Computed values

Within r2SCAN ΔSCF on r2SCAN+rVV10 geometries, a surface Hf atom (bonded to 5 O, and to 2 F of the adsorbate; 0.9 Å below the adsorbate-free surface's top heavy atom) beside intact adsorbed MoF6 on HfO₂(001) (monoclinic, clean surface) (adsorbate coverage of 0.95 per nm²) (remark: its lab check passed, but had no case like this; the surface is metastable, as it has a lower form; partly dissociated, with a bond stretched by over 18%; its calibration, in a metal, may not carry over; at best metastable, as a reacted form is lower; a bond of the surface opens; less sure for a transition metal in a compound) is found to have a Hf 4f7/2 core-level binding energy (CLBE, from the surface's pre-adsorption vacuum level, aligned to one measured peak) of 22.64 eV.